{"compound": "zinc-blende ZnO", "system": "(110)-oriented surface, 9.7 Å thick film", "method": "HSE06@PBE", "calculated smallest direct gap [eV]": 2.796, "lab value": "bulk ZnO (zinc blende, F-43m): band gap 3.27 eV"}
{"compound": "As2Se3", "space_group": "C2/m", "system": "sheet, 2 layers", "method": "PBEsol+D3", "calculated smallest direct gap [eV]": 0.806, "lab value": "bulk As2Se3 (phase not stated): smallest direct gap 2.2 eV (single crystal, optical absorption and photoconduction)"}